At the DFT (r2SCAN) level, TiSiS (P4/nmm) (spin-orbit: if heavy) shows a r2SCAN resistivity of a square wire of width 8 nm at 300 K, including any spin-orbit correction of 53.2 μΩ·cm. At the DFT (r2SCAN) level, Li$_{2}$Pd (#166) (spin-orbit: if heavy) shows a r2SCAN resistivity of a square wire of width 8 nm at 300 K, including any spin-orbit correction of 9.9 μΩ·cm.